[PBEsol (partly with r2SCAN force constants) + T-matrix] 3C-carborundum [F-43m], zinc replacing silicon, charge q = 0, 2S = 2 (remark: not checked against measurements; leaves out scattering by the defect's spin or reorientation; rough, as its spin state depends on the k-points): phonon-scattering resonance frequency f_res = 4.3 THz
[PBEsol (partly with r2SCAN force constants) + T-matrix] carbon [Fd-3m], substitutional oxygen dopant, charge state +2 (remark: not checked against measurements; from a small supercell, whose images affect the defect strongly): phonon-scattering resonance frequency f_res = 8.2 THz
[HSE06 (partly with r2SCAN force constants) + T-matrix] zinc-blende GaAs [F-43m], interstitial P, charge +1 (remark: not checked against measurements; the defect's scattering is probably a little low; a weak resonance can come from the cell's size; from a small supercell, whose images affect the defect strongly): phonon-scattering resonance frequency f_res = 1.3 THz
[PBEsol (partly with r2SCAN force constants) + T-matrix] BN [F-43m], C on B's site, charge -1, C relaxed off the site (remark: not checked against measurements; the defect's scattering is probably a little low; a weak resonance can come from the cell's size): phonon-scattering resonance frequency f_res = 9.3 THz